Computed values

## HfO₂ [Pca2₁, orthorhombic], Si–vacancy defect pair (SiHf–VO), charge +1, spin 1/2, on the O site with 4 Hf at a mean 2.18 Å, about C1 symmetry
HSE06 results
remark: the electron may be partly the host's own
N↑ − N↓ summed over all Hf atoms: 0.68 electrons
N↑ − N↓ summed over all O atoms: 0.32 electrons
N↑ − N↓ summed over all Si atoms: 0.00 electrons